Si self-diffusion along the Σ11 (113)[1-10] symmetric tilt grain boundary in diamond-cubic Si, charge state of the defect: 0 by DFT-HSE06 (remark: not checked against measurements; not relaxed in its magnetic state) → activation energy in the easiest direction minus the bulk value -1.53 eV